At the RPBE + harmonic transition-state theory on rescaled r2SCAN geometries and vibrations level, H_i diffusion in OsAl (Pm-3m) (without tunneling correction, p(H2) = 1 bar, dilute limit assumed, compound formation ignored) (remark: not checked against measurements) shows a log₁₀[Φ/(atoms m⁻¹ s⁻¹)] at 100 °C of 6.1, a log₁₀[Φ/(atoms m⁻¹ s⁻¹)] at 400 °C of 12.1 and a log₁₀[Φ/(atoms m⁻¹ s⁻¹)] at 800 °C of 14.8.
At the r2SCAN + harmonic transition-state theory level, O_i diffusion in elemental ruthenium (P63/mmc) (fastest direction: [001], at 1 bar H2O and 1 bar H2, dilute limit, compound formation neglected) (remark: this method missed its lab check on diffusivities; reaching this path from the most stable site may cost more) shows a log₁₀[Φ/(atoms m⁻¹ s⁻¹)] at 100 °C of -42.3, a log₁₀[Φ/(atoms m⁻¹ s⁻¹)] at 400 °C of -14.4 and a log₁₀[Φ/(atoms m⁻¹ s⁻¹)] at 800 °C of -1.4.
According to r2SCAN + harmonic transition-state theory, C migration by the interstitial mechanism in Mo (Im-3m) (under 1 bar each of CH4 and H2, as if the solution stayed dilute and no compound formed) (remark: this method missed its lab check on diffusivities) has a log₁₀[Φ/(atoms m⁻¹ s⁻¹)] at 100 °C of -22.2, a log₁₀[Φ/(atoms m⁻¹ s⁻¹)] at 400 °C of 0.1 and a log₁₀[Φ/(atoms m⁻¹ s⁻¹)] at 800 °C of 10.7.
According to r2SCAN + harmonic transition-state theory, S_i diffusion in nickel monoaluminide (Pm-3m) (p(S2) = 1 bar, dilute-solution approximation, compound formation neglected) (remark: not checked against measurements; the small cell strains the saddle, raising its energy) has a log₁₀[Φ/(atoms m⁻¹ s⁻¹)] at 100 °C of -37.6, a log₁₀[Φ/(atoms m⁻¹ s⁻¹)] at 400 °C of -13.0 and a log₁₀[Φ/(atoms m⁻¹ s⁻¹)] at 800 °C of -1.6.
According to r2SCAN+rVV10 + harmonic transition-state theory on rescaled r2SCAN geometries and vibrations, O_i diffusion in iridium monosilicide (Pnma) (fastest direction: [010], at 1 bar H2O and 1 bar H2, dilute limit, compound formation neglected) (remark: not checked against measurements; one hop wasn't confirmed by a DFT saddle, so a barrier may be higher) has a log₁₀[Φ/(atoms m⁻¹ s⁻¹)] at 100 °C of -15.9, a log₁₀[Φ/(atoms m⁻¹ s⁻¹)] at 400 °C of 0.0 and a log₁₀[Φ/(atoms m⁻¹ s⁻¹)] at 800 °C of 7.5.
At the RPBE + harmonic transition-state theory on rescaled r2SCAN geometries and vibrations level, C_i diffusion in elemental tantalum (Im-3m) (CH4/H2 atmosphere at 1 bar per gas, treated as a dilute solid solution with no compound precipitation) (remark: the same calculation in r2SCAN missed its lab check on diffusivities; beyond the dilute limit, so only a formal value) shows a log₁₀[Φ/(atoms m⁻¹ s⁻¹)] at 100 °C of 8.0, a log₁₀[Φ/(atoms m⁻¹ s⁻¹)] at 400 °C of 16.8 and a log₁₀[Φ/(atoms m⁻¹ s⁻¹)] at 800 °C of 21.1.
At the r2SCAN+rVV10 + harmonic transition-state theory on rescaled r2SCAN geometries and vibrations level, H_i diffusion in molybdenum hemicarbide (Pbcn) (without tunneling correction, parallel to [001] (fastest direction), H2 pressure of 1 bar, dilute-solution approximation, ignoring compound precipitation) (remark: not checked against measurements) shows a log₁₀[Φ/(atoms m⁻¹ s⁻¹)] at 100 °C of 8.7, a log₁₀[Φ/(atoms m⁻¹ s⁻¹)] at 400 °C of 13.3 and a log₁₀[Φ/(atoms m⁻¹ s⁻¹)] at 800 °C of 15.4.
At the RPBE + harmonic transition-state theory on rescaled r2SCAN geometries and vibrations level, F_i diffusion in titanium(III) nitride (Fm-3m) (HF/H2 atmosphere at 1 bar per gas, treated as a dilute solid solution with no compound precipitation) (remark: not checked against measurements) shows a log₁₀[Φ/(atoms m⁻¹ s⁻¹)] at 100 °C of -68.3, a log₁₀[Φ/(atoms m⁻¹ s⁻¹)] at 400 °C of -29.9 and a log₁₀[Φ/(atoms m⁻¹ s⁻¹)] at 800 °C of -12.0.
According to r2SCAN+rVV10 + harmonic transition-state theory on rescaled r2SCAN geometries and vibrations, P migration by the interstitial mechanism in Cu (Fm-3m) (under 1 bar each of PH3 and H2, as if the solution stayed dilute and no compound formed) (remark: not checked against measurements) has a log₁₀[Φ/(atoms m⁻¹ s⁻¹)] at 100 °C of -16.4, a log₁₀[Φ/(atoms m⁻¹ s⁻¹)] at 400 °C of 1.4 and a log₁₀[Φ/(atoms m⁻¹ s⁻¹)] at 800 °C of 9.9.
According to PBEsol + harmonic transition-state theory on rescaled r2SCAN geometries and vibrations, C migration by the interstitial mechanism in RhAl (Pm-3m) (under 1 bar each of CH4 and H2, as if the solution stayed dilute and no compound formed) (remark: not checked against measurements) has a log₁₀[Φ/(atoms m⁻¹ s⁻¹)] at 100 °C of -48.1, a log₁₀[Φ/(atoms m⁻¹ s⁻¹)] at 400 °C of -14.3 and a log₁₀[Φ/(atoms m⁻¹ s⁻¹)] at 800 °C of 1.7.
According to RPBE + harmonic transition-state theory on rescaled r2SCAN geometries and vibrations, C_i diffusion in dinickel silicide (Pnma) (fastest direction: [010], at 1 bar CH4 and 1 bar H2, dilute limit, compound formation neglected) (remark: not checked against measurements) has a log₁₀[Φ/(atoms m⁻¹ s⁻¹)] at 100 °C of -33.5, a log₁₀[Φ/(atoms m⁻¹ s⁻¹)] at 400 °C of -6.4 and a log₁₀[Φ/(atoms m⁻¹ s⁻¹)] at 800 °C of 6.5.
At the r2SCAN + harmonic transition-state theory level, F_i diffusion in tantalum disilicide (P6222) (along the fastest axis, almost isotropic, F2 pressure of 1 bar, dilute-solution approximation, compound formation neglected) (remark: not checked against measurements) shows a log₁₀[Φ/(atoms m⁻¹ s⁻¹)] at 100 °C of -2.7, a log₁₀[Φ/(atoms m⁻¹ s⁻¹)] at 400 °C of 6.5 and a log₁₀[Φ/(atoms m⁻¹ s⁻¹)] at 800 °C of 10.9.